CsPbBr3 [Pnma], (010) surface, 9.0 Å film by LDA → surface formation energy 0.26 J m⁻²
(11$\bar{2}$0)-oriented InGaZnO$_4$ surface [R3m], 8.3 Å film by PET-MAD-S 1.6 (machine-learned potential) → surface formation energy 1.26 J m⁻²
chalcopyrite BeSiN$_2$ by HSE06@PBE → calculated width of the largest electronic gap close to E$_F$ 4.921 eV, calculated HOMO-LUMO gap 4.921 eV
Ta$_2$V [I4/mmm], neutral vanadium vacancy, 27-atom cell by PBEsol → density of electronic states g(E) within roughly 0.4 eV on either side of the Fermi level 1.355 states/eV per atom
KRbSn2O3 [R-3m], neutral O vacancy, 28-atom cell, from the pure elements by MACE-MPA-0+D3(BJ) (machine-learned potential) → defect formation enthalpy ΔH$_f$ 4.08 eV
(100)-oriented Al$_6$P$_3$As$_2$Sb surface [C2], 12.0 Å film by HSE03 → ionisation energy 5.62 eV
galena (PbS) [Fm-3m], (001) surface, 18.1 Å film by r2SCAN+rVV10 → surface formation energy 0.34 J m⁻²
GeBiSbTe4 [R3m], sheet, 1 layer by LDA → enthalpy of formation -0.08 eV atom⁻¹
AlNbO4 [Cmc21] by PBE (remark: doubtful) → hole eff. mass (directional harmonic avg.) 1.364 mₑ
SrAl2Si2, (11-20) film, about 8 Å thick (on the ordered crystal's own axes), with Y for the outermost Sr by PBEsol → E$_{vac}$ − E$_F$ 3.90 eV
L10 PtZn [P4/mmm], (110) surface, 18.3 Å film by PBE → calculated band-gap energy 0.00 eV
(11$\bar{2}$0)-oriented NaLaOSe surface [R3m], 8.0 Å film by PBE → average nearest-neighbor distance ⟨d$_{NN}$⟩ 2.375 Å, slab thickness between the outermost nuclei 7.070 Å, closest atom–atom distance 2.174 Å
MgPb$_3$I$_8$ [P2/m], 2D form, 1 layer by PBE+D3(BJ) → ionisation energy 6.19 eV
ordered Ga$_{0.5}$In$_{0.5}$Sb [P3m1] by SevenNet-0+D3(BJ) (machine-learned potential) → bulk modulus 42 GPa
(10$\bar{1}$0)-oriented AgHF$_2$ surface [R$\bar{3}$m], 7.8 Å film by PBE+D4 → electron affinity χ 5.49 eV
ordered Sn$_{0.2}$Si$_{0.8}$C [Cm], neutral silicon vacancy (site 1 of 4), 30-atom cell by PBEsol → total spin moment per cell 2.007 μ_B, largest atomic spin magnetic moment 0.334 μ_B
Ni2GeSi [P21], (100) surface, 9.3 Å film by MACE-MPA-0 (machine-learned potential) → surface formation energy 0.72 J m⁻²
cubic AlSb by LDA → calculated band-gap energy 1.12 eV [measured: band gap = 1.65 eV (indirect)]
ordered Hf$_{0.5}$Zr$_{2.5}$N$_4$ [I$\bar{4}$] by PET-OMat-S (machine-learned potential) → enthalpy of formation -1.48 eV atom⁻¹
D019 YAl$_3$ [P6$_3$/mmc], neutral native aluminum interstitial, 24-atom cell, Al-rich by PET-OMat-S (machine-learned potential) → defect formation enthalpy ΔH$_f$ 3.40 eV
Zn2SSe [P3m1], Cl substituting for Se (site 2 of 2), 1 in 8 by PBEsol → a 3.900 Å, lattice parameter c 12.78 Å, average distance from the dopant site to its 4 nearest neighbors 2.548 Å, atomic volume change ΔΩ/Ω$_0$ 1.108 %
(100)-oriented orthorhombic ZnGeN$_2$ surface [Pna2$_1$], 13.6 Å film by HSE06@PBE → calculated minimum direct band gap 2.417 eV [measured: bulk ZnGeN2 (Pna21): band gap = 3.2 eV]
(001)-oriented W$_2$Re surface [Fmmm], 13.2 Å film by PBEsol → E$_{vac}$ − E$_F$ 5.06 eV
Sb$_2$SSeI$_2$ [Pmn2$_1$], neutral sulfur vacancy, 24-atom cell by PBE+D3(BJ) → mean outward displacement of first-shell atoms from the defect site -0.167 Å, largest host-atom relaxation distance 0.479 Å